First-principles data

[LAK] YAu2Si2 (I4/mmm, tetragonal), r2SCAN structure: resistivity–mean free path product for transport along a, constant-λ approximation = 18.4 ×10⁻¹⁶ Ω m², product of bulk resistivity and electron mean free path for current along c, with constant mean free path = 16.2 ×10⁻¹⁶ Ω m², ρ×λ figure of merit (constant mean free path, from the isotropic average of the conductivity tensor) = 17.6 ×10⁻¹⁶ Ω m²
[DFT-HSE06] PtGa (P2_13, cubic), r2SCAN structure: ρ₀ × λ, isotropic constant electron mean free path = 26.7 ×10⁻¹⁶ Ω m²
[DFT-HSE06] YIr3B2 (P6/mmm), r2SCAN structure: resistivity–mean free path product for transport along a, constant-λ approximation = 25.9 ×10⁻¹⁶ Ω m², product of bulk resistivity and electron mean free path for current along c, with constant mean free path = 12.2 ×10⁻¹⁶ Ω m², ρ×λ figure of merit (constant mean free path, from the isotropic average of the conductivity tensor) = 18.8 ×10⁻¹⁶ Ω m²
[DFT-HSE06] filled skutterudite SrRu4Sb12, r2SCAN structure: ρ₀ × λ, isotropic constant electron mean free path = 64.0 ×10⁻¹⁶ Ω m²